crystal & case & functional & result \\
\hline
first-formed intermediate in the aqueous reaction of HF$_2$⁻ with the SiO$_2$ model cluster Si(OSiH$_3$)$_2$(OH)-OSiH$_3$ that breaks the silicon–oxygen bond & 3 further explicit waters, etchant at 1 mol/L, associative path; at this point: adduct & B3LYP-D4/C-PCM & Si(central)–O(leaving) bond length 1.747 angstrom; new Si–F bond length 1.766 angstrom; angle of the new bond relative to the bond to the leaving group 178 deg \\
second intermediate in the aqueous cleavage of the Si-O bond of SiH3-OSiH3 (a cluster model of hydrogen silsesquioxane) by acid hydrolysis with H3O⁺ & 3 further explicit waters, etchant at 1 mol/L, associative path; at this point: adduct & B3LYP-D4/C-PCM & Si(central)–O(leaving) bond length 1.895 angstrom \\
fourth transition state in the aqueous cleavage of the Si-O bond of Si(OH)2-O in the ring Si(OH)2O(SiH2O) (a cluster model of strained SiO2) by OH⁻ & 3 further explicit waters, etchant at 1 mol/L, associative path; at this point: Si-O breaks & B3LYP-D4/C-PCM & Si(central)–O(leaving) bond length 2.136 angstrom; magnitude of the imaginary wavenumber 171 cm⁻¹ \\
the third transition state in the aqueous cleavage of the Si-O bond of Si(OSiH3)(OH)2-OSiH3 (a cluster model of SiO2) by HF & 4 further explicit waters, etchant at 1 mol/L, associative path; at this point: Si-O breaks & B3LYP-D4/C-PCM & Si(central)–O(leaving) bond length 2.141 angstrom; magnitude of the imaginary wavenumber 67 cm⁻¹ \\